DFT results

Compound  Space group  Theory  Maximum spin magnetic moment on a single atom [μ_B]
GdYAl2O6  R32  r²SCAN+rVV10  6.757